Ni12AlAs3 (P4/mmm) by HSEsol => calculated VBM–CBM gap 0.0 eV